DFT results

r²SCAN gives La2GeB2O8 (Pbcn) a shear modulus μ of 65.7 GPa, an E-modulus of 169 GPa, a Poisson's coefficient ν of 0.29, a crystal density of 5.43 g/cc, a K of 130 GPa and a universal anisotropy factor AU of 0.18.

r2SCAN+rVV10 gives monoclinic GeAs (C2/m) a shear modulus μ of 24.9 GPa, an E-modulus of 60.0 GPa, a Poisson's coefficient ν of 0.21, a crystal density of 5.19 g/cc, a K of 23.1 GPa and a universal anisotropy factor AU of 4.1. When it is measured, the density is 5.37 g/cm³ (SiAs type, directly measured density).

r²SCAN gives BaNiCuP2 (I-4m2) a shear modulus μ of 39.5 GPa, an E-modulus of 101 GPa, a Poisson's coefficient ν of 0.27, a crystal density of 5.67 g/cc, a K of 74.2 GPa and a universal anisotropy factor AU of 0.99.

r²SCAN predicts that La2InSn2 (P4/mbm) has a shear modulus μ of 26.2 GPa, an E-modulus of 67.5 GPa, a Poisson's coefficient ν of 0.29, a crystal density of 6.85 g/cc, a K of 52.1 GPa and a universal anisotropy factor AU of 1.3.

r²SCAN gives Sc3Ru5Si2 (P4/mbm) a shear modulus μ of 84.9 GPa, an E-modulus of 220 GPa, a Poisson's coefficient ν of 0.29, a crystal density of 7.50 g/cc, a K of 176 GPa and a universal anisotropy factor AU of 0.07.

r²SCAN gives Ca2MnNi4Ge3 (P-4m2) a shear modulus μ of 40.3 GPa, an E-modulus of 107 GPa, a Poisson's coefficient ν of 0.33, a crystal density of 6.05 g/cc, a K of 104 GPa and a universal anisotropy factor AU of 0.40.

r²SCAN gives Ca2LaZn (I4/mmm) a shear modulus μ of 17.6 GPa, an E-modulus of 43.5 GPa, a Poisson's coefficient ν of 0.24, a crystal density of 3.48 g/cc, a K of 27.2 GPa and a universal anisotropy factor AU of 0.16.

r²SCAN gives Sc6Cu2O (P21/c) a shear modulus μ of 49.4 GPa, an E-modulus of 125 GPa, a Poisson's coefficient ν of 0.26, a crystal density of 4.19 g/cc, a K of 86.9 GPa and a universal anisotropy factor AU of 0.19.

r²SCAN gives Ag4PdF5 (I4/m) a shear modulus μ of 16.7 GPa, an E-modulus of 46.1 GPa, a Poisson's coefficient ν of 0.38, a crystal density of 7.16 g/cc, a K of 53.8 GPa and a universal anisotropy factor AU of 1.1.

r²SCAN predicts that YScCuGa (F-43m) has a shear modulus μ of 40.2 GPa, an E-modulus of 104 GPa, a Poisson's coefficient ν of 0.29, a crystal density of 5.56 g/cc, a K of 81.6 GPa and a universal anisotropy factor AU of 0.08.

r2SCAN+rVV10 gives AgBiO2 (P21/m) a shear modulus μ of 15.7 GPa, an E-modulus of 42.4 GPa, a Poisson's coefficient ν of 0.35, a crystal density of 8.64 g/cc, a K of 42.0 GPa and a universal anisotropy factor AU of 2.2.

r²SCAN predicts that NdOsSi3 (I4mm) has a shear modulus μ of 68.6 GPa, an E-modulus of 175 GPa, a Poisson's coefficient ν of 0.27, a crystal density of 7.78 g/cc, a K of 129 GPa and a universal anisotropy factor AU of 0.02.